Computed values

Within HSE06 on r2SCAN geometries, an In atom (bonded to 5 O and 1 H; to 6 O without the defect; 1.89 Å from the defect) at interstitial H (charge -1; as H on metal; nearest metals Zn at 1.7 Å, In at 1.9 Å, Zn at 2.9 Å, In at 2.9 Å and In at 3.4 Å) in a-InGaZnO4 at a low density of 5.53 g/cm³ (remark: such values missed their lab check, which had only other elements; a learned potential made the glass; usually not the lowest form at this charge) is found to have a C_Q(¹¹⁵In) of -142 MHz.